DFT results

r2SCAN+rVV10 gives a Cl atom (in Cl3Si; bonded to Si, and to Ir of the surface) of reacted Si2Cl6 (split into Cl2Si (on Ir), Cl3Si (on Ir) and Cl (on Ir)) on pristine Ir(111) (adsorbed at a surface density of 0.98 × 10¹⁴ per cm²) (remark: other products may be lower) a bond length Cl-Si of 2.17 Å, a bond length Cl-Ir (to the surface) of 2.55 Å and a height above the adsorbate-free surface's top heavy atom of 2.6 Å. hybrid DFT (HSE06) gives an O atom (bonded to 1 Si at 1.68 Å and 2 Al at 1.91 to 1.99 Å; 1.8 Å from the defect's centre; 1.2 Å into the amorphous Al2O3 from the interface) at an O vacancy (charge 0; 0.2 Å into the amorphous Al2O3 from the interface) in a stack of Al₂O₃-on-silicon system with (001) substrate orientation (remark: one small model of the interface; includes a wider rearrangement of the stack) an intrinsic-atomic-orbital (IAO) charge of O (ground state) of -0.85 e. r2SCAN+rVV10 gives Al(NMe2)3 adsorbed on hydroxylated anatase TiO2(001), with 4.7 terminal OH per nm² (coverage 0.78 per nm², intact) (remark: not checked against measurements; the real surface's reconstruction is left out; counts from the monomer, though the vapour can be largely dimers; at best metastable, as a reacted form is lower in r2SCAN+rVV10) an adsorption energy (negative if bound) of -2.14 eV. DD-RSH-CAM gives interstitial zinc (Znᵢ) in bromellite (BeO) (remark: a lower state may be missing; the host's gap may be too wide; the guest may have taken a host atom's site; this method missed its lab check) a transition level above valence band (+2/+1) of 7.09 eV, a transition level below conduction band (+2/+1) of 4.58 eV, a transition level above valence band (+1/0) of 7.65 eV, a transition level below conduction band (+1/0) of 4.02 eV, a transition level above valence band (0/-2) of 9.87 eV and a transition level below conduction band (0/-2) of 1.81 eV. DFT (r2SCAN) predicts that an O atom (neighbours Ga at 1.84 Å (which has 4 O), Ga at 1.88 Å (4 O), In at 2.09 Å (6 O)) in amorphous InGaZnO4 (cooled at 3 K/ps) (defect-free, quenched sample 7) (remark: not checked against measurements; a learned potential made the glass) has an initial-state O 1s binding-energy shift (relative to its element's mean in the defect-free film) of 0.05 eV. transition-state theory on optB88-vdW//r2SCAN+rVV10 (no better than guessing on published processes) gives the initial uptake of Mo(CO)6 after the inhibitor trimethoxy(phenyl)silane (100 Pa; a full layer wherever it stays) on clean molybdenum (110) versus OH-terminated amorphous SiO₂ (4.1 OH/nm²) (under 10 Pa of precursor) (remark: r2SCAN+rVV10 missed its lab check on sticking probabilities; first steps on ideal surfaces, not a film's selectivity; one patch of a glass that a learned potential made; the slab has a lower form; this approach missed its lab check on selectivity; uptake on Mo(110) is rough) a log10 of the uptake rate on Mo(110) over that on SiO2 (150 °C) of 7.1, a log10 of the uptake rate on Mo(110) over that on SiO2 (250 °C) of 8.3 and a log10 of the uptake rate on Mo(110) over that on SiO2 (350 °C) of 7.5. hybrid DFT (HSE06) gives an interstitial H atom located within the sheet of suspended monolayer InSe a most stable charge with Fermi level in mid gap of 1 e, a highest stable charge of 1 e and a lowest stable charge of -1 e. r2SCAN+rVV10 predicts that the reaction B2H6(g) → BH3* + BH3(g) (dissociative adsorption) at the two atoms of one dimer (bare Ge and bare Ge) on otherwise H-covered Si(001)-2×1 (2.36 nm² cell) (remark: the saddle covers only part of the step) has a zero-point correction to the activation barrier (from the adsorbed state) of -0.08 eV and a zero-point correction to the transition-state energy (relative to the separated reactants) of -0.06 eV. DFT (r2SCAN) predicts that Si substituting for Ni at the Σ5 (310)[001] symmetric tilt grain boundary in fluorite NiSi₂ (most favourable site, one antisite defect per 0.92 nm²) has a shortest Si-Ni distance from the antisite atom of 2.27 Å, a shortest Si-Si distance from the antisite atom of 2.36 Å, a Bader charge of the Si antisite atom of 0.29 e and a Voronoi volume of the Si antisite atom of 14.6 Å³. HSE06 on r2SCAN geometries predicts that a Zn atom (bonded to 4 O; 3.79 Å from the defect) at interstitial H (charge +1; as a hydroxyl; nearest metals Zn at 2.6 Å, In at 2.6 Å, In at 2.8 Å, Zn at 2.8 Å and Ga at 3.0 Å) in amorphous In-Ga-Zn oxide (In:Ga:Zn = 1:1:2) (remark: such values missed their lab check; a learned potential made the glass) has a quadrupole coupling C_Q of ⁶⁷Zn of -10.1 MHz. a collision-limit estimate on r2SCAN-D4//PBE0-D3(BJ) predicts that the gas-phase reaction TiMe(OMe)3 → Ti(OMe)3 + Me (remark: not checked against measurements) has a log10 of an upper bound on the high-pressure rate constant in s⁻¹ (200 °C) of -6.5, a log10 of an upper bound on the high-pressure rate constant in s⁻¹ (300 °C) of -1.9 and a log10 of an upper bound on the high-pressure rate constant in s⁻¹ (400 °C) of 1.3. r2SCAN+rVV10//rev-vdW-DF2 predicts that Mo(CH₂CHCHCH₂)₃(g) + 3 CH₃CH(CH₃)OH(g) → Mo(s) + 3 CH₃C(CH₃)O(g) + 6 C₂H₄(g) (remark: this method missed its lab check, putting depositions too far uphill) has an electronic reaction energy of 2.79 eV, a reaction free energy with each gas at 1 bar (200 °C) of -2.05 eV, a reaction free energy with each gas at 1 bar (300 °C) of -2.95 eV and a reaction free energy with each gas at 1 bar (400 °C) of -3.85 eV. LDA on rescaled PBEsol geometries predicts that the [010]-oriented step edge on the aluminum-terminated (100) face of RuAl in #221 (unreconstructed, one layer high, from the vicinal (201) surface with terraces 6.0 Å wide, second lowest-energy edge termination in PBEsol at midway chemical potentials, whose least coordinated atom is Al with 8 neighbours, with 0.5 fewer Al atoms per period than the crystal and its terraces would have) (remark: the same calculation in r2SCAN+rVV10 missed its lab check) has a step formation energy per period (chemical potentials midway between the pure elements' limits) of 1225 meV, a step formation energy per length (chemical potentials midway between the pure elements' limits) of 413.5 meV/Å, a step formation energy per period (Ru-rich, at pure Ru's chemical potential) of 910 meV and a step formation energy per period (Al-rich, at pure Al's chemical potential) of 1539 meV. r2SCAN ΔSCF on r2SCAN+rVV10 geometries gives an Al atom (bonded to H and 2 C, and to 3 Si of the surface) of intact adsorbed AlHMe2 on bare Si(100) slab with p(2×2) dimer buckling (adsorbed at a surface density of 0.85 × 10¹⁴ per cm²) (remark: not checked against measurements; at best metastable, as a reacted form is lower; less sure, as electrons probably drifted into a level that the hole pulls down) a core-level Al 2p3/2 binding-energy shift (relative to Al bonded to H and 2 C in gaseous AlHMe2) of -0.11 eV and a final-state (screening) part of the Al 2p3/2 shift (relative to Al bonded to H and 2 C in gaseous AlHMe2) of -3.03 eV. rev-vdW-DF2 predicts that the elementary step *ZnCl + *H → *Zn + *HCl over Cu(111) has a Zn-Cl distance in the transition state (breaking bond) of 4.42 Å, a Cl-H distance in the transition state (forming bond) of 1.61 Å, a magnitude of the transition state's imaginary frequency (rigid slab) of 687 cm-1, a net Bader charge on the adsorbate in the transition state of -0.13 e and a zero-point correction to the forward barrier of -0.11 eV. r2SCAN-D4//ωB97X-D3(BJ) gives cleavage of the SeO₂Br–Br bond in gas-phase SeO₂Br₂ (remark: not checked against measurements) a bond dissociation energy at 0 K of 1.45 eV. r2SCAN+rVV10 gives antipolar orthorhombic (Pbca) ZrO2 with Sr on 3.12% of the cation sites and compensating vacancies on 1.56% of the O sites (clamped to the polar phase's (111) plane at +3% biaxial strain, in its own lowest orientation, one quasi-random Zr31SrO63 cell) a mean Bader charge of Sr of 1.61 e, a mean Bader charge of Zr of 2.69 e and a mean Bader charge of O of -1.35 e. ωB97M-V//ωB97X-D3(BJ) predicts that the gas-phase dissociation S(OH)⁺ → S + OH⁺ (remark: not checked against measurements) has a dissociation energy at 0 K of 6.93 eV. RPBE//rev-vdW-DF2 gives Rh(CH₂CHCH₂)(ads) → Rh(CH₂CHCH)(ads) + H(ads) on RhAl(110) with mixed Al/Rh termination an activation barrier from the adsorbed reactant of 1.02 eV. CCSD(T) with measured sublimation enthalpies and rev-vdW-DF2's formation energy of the solid gives the reaction Ru(tmm)(CO)3(g) + 20/3 [Al(CH3)2Cl]2(g) + 4/3 H2(g) → RuAl2(s) + 14/3 AlH(CH3)2(g) + 20/3 Al(CH3)Cl2(g) + 2 C2H2(g) + 3 CO(g) + 32/3 CH3(g) (tmm: trimethylenemethane) a reaction enthalpy at 298 K of 33.36 eV. HSE06 on r2SCAN+rVV10 geometries predicts that tetragonal (P42/nmc) Hf0.5Zr0.5O2 with Ti on 6.25% of the cation sites (clamped to the polar phase's (001) plane at -2% biaxial strain, in its own lowest orientation, one quasi-random Hf15Zr15Ti2O64 cell) (remark: not checked against measurements) has a computed band gap (counting any defect levels) of 5.1 eV. r2SCAN on HSE06 geometries gives boron replacing magnesium (B_Mg) in MgO in #225 (charge 0, spin 1/2, about C3v symmetry, nucleus: Mg with 6 O at 2.03 to 2.12 Å and 1 B at 2.53 Å, 2.53 Å from the atom with the most spin, mean of 3 alike) a quadrupole coupling eQVzz/h of ²⁵Mg of -1.57 MHz and a net spin on the atom (in its Voronoi cell) of 0.006 electrons. HSE06 (relaxed in HSE06) gives an O₂_i molecule in a-In-Ga-Zn-O at an In:Ga:Zn atomic ratio of 2:3:1 (site: beside a void, form at q = 0: triplet O₂, metal bonds: none on either O) (remark: a learned potential made the glass; not checked against measurements, and a related check on crystals missed; one site in one model) a transition level below conduction band (0/-2) of 0.40 eV, a transition level below conduction band (0/-1) of 0.39 eV and a transition level below conduction band (-1/-2) of 0.41 eV. r2SCAN with a full core hole predicts that an O atom (neighbours Ga at 1.84 Å (which has 4 O), In at 2.11 Å (5 O), In at 2.21 Å (6 O); 2.57 Å from the defect) at an O vacancy (charge 0; the missing O was bonded to 2 In and 2 Ga; nearest metals Ga at 1.8 Å, In at 1.9 Å, Ga at 2.2 Å, In at 2.7 Å and Ga at 3.3 Å) in In-Ga-O in the amorphous phase (In:Ga at. ratio 3:1) (1 eV broadening applied, energy calibrant: measured ZnO peak) (remark: not checked against measurements; a learned potential made the glass; it may ionize in a larger cell) has a peak cross-section of the O K-edge absorption (1st of 3 peaks) of 1.22 Mb, a peak cross-section of the O K-edge absorption (2nd of 3 peaks) of 0.72 Mb and a peak cross-section of the O K-edge absorption (3rd of 3 peaks) of 0.49 Mb.